We ran PBEsol on the band of the Si-O stretch of OH bonded to Si (mixed with the bend of OH bonded to Si; motion of the slab's own bonds; 3 modes per cell) at the reacting site before the step Hf-O-H* + ZrCl4 → Hf-O-ZrCl3* + HCl (earlier: HfCl4 binds at O-H and loses Cl as HCl, then H2O replaces the grafted group's Cl with OH, releasing HCl (three times)) on α-cristobalite SiO2(101) with 4.9 single silanols per nm² (1.6 nm² cell) (remark: not checked against measurements; rough, from few k-points) and found that its IR band intensity per simulation cell (sum over both field directions parallel to the surface) is 310 km/mol.
We ran PBEsol on the band of the umbrella of SiH3 bonded to Si (one mode per cell) at the reacting site before the step SiH3* → SiH* + H2(g) (at two bonded surface atoms (Si-SiH3 and Si-H)) on (110)-oriented silicon with hydrogen surface termination outside the reaction site (in-plane cell area of 1.3 nm²) (remark: not checked against measurements; rough, from few k-points) and found that its IR band intensity per simulation cell (sum over both field directions parallel to the surface) is 160 km/mol.